## GdRhH6 in R-3m
SevenNet-0 (machine-learned potential) results
second-order elastic constant C44: 14.93 GPa
Voigt-Reuss-Hill Poisson ratio ν_VRH: 0.371
v_L (polycrystal): 3.786 km s⁻¹
speed of sound (shear waves, polycrystal): 1.714 km s⁻¹
Debye temperature Θ_D from the average sound velocity: 276.7 K

## Ba2HfS2Se2 in I4/mmm, -1.2% biaxial strain in the (001) plane
DD-r2SCANH results
calculated lowest direct bandgap: 1.740 eV

## CuIn2 in Fm-3m
r²SCAN results
cell volume per atom: 20.8 A^3/atom

## B2 RhMn, on the lattice of RhGa
SOGGA11 results
DOS near E_F (about ±0.2 eV): 0.832 states/eV per atom
mean carrier speed at the Fermi energy: 3.774 10⁵ m/s
spin polarisation of the electronic states near the Fermi level: 80.60 %
largest single-site spin moment (m_max): 3.428 μ_B
observed: unstrained RhMn (tetragonal CuAu (L1_0) type, P4/mmm): ordered moment = 2.3 μB (for Mn, 77 K, neutron diffraction)

## CsLaSeTe in R3m
HSE06 results
calculated bandgap: 2.39 eV

## In2Al3P4Sb in R3m
PET-OMat-S (machine-learned potential) results
cell volume per atom: 24.8 A^3/atom

## PdSn in P63/mmc, on the lattice of AuSn
LDA results
DOS near E_F (about ±0.2 eV): 0.504 states/eV per atom
mean carrier speed at the Fermi energy: 8.092 10⁵ m/s

## AsSI in P3m1
HSE06+D3 results
calculated density: 4.803 g/cm3
mean nearest-neighbour distance: 2.645 Å
lattice parameter a: 3.778 Å
c: 6.542 Å
mean As-site bond distance (CN = 3): 2.498 Å

## K2InLiTeSe in I212121
r²SCAN results
remark: doubtful
direction-averaged hole mass m_h (harmonic mean): 0.900 m_0

## Be2AsN3 in Cmc21, at 10 GPa
PBEsol results
cell volume per atom: 8.2 A^3/atom

## Y3HfAl8 in P3m1
r2SCAN+SOC results
cell volume per atom: 19.4 A^3/atom

## ThCr2Si2-type SmIr2Si2
LDA+U results
calculated bandgap: 0.00 eV

## MgLu2Zn in Fm-3m
MS0 results
heat of formation: -0.15 eV per atom

## Cs2CdSeS in Ima2
r2SCAN+D3(BJ)-ATM results
cell volume per atom: 36.4 A^3/atom

## CuSiAsTe in R3m
LDA results
remark: without LO-TO splitting
top zone-centre optical mode: 358 1/cm

## FeBi2 in Pnnm
optB88-vdW results
DOS near E_F (about ±0.2 eV): 0.927 states/eV per atom
spin polarisation of the electronic states near the Fermi level: -42.07 %
largest single-site spin moment (m_max): 2.043 μ_B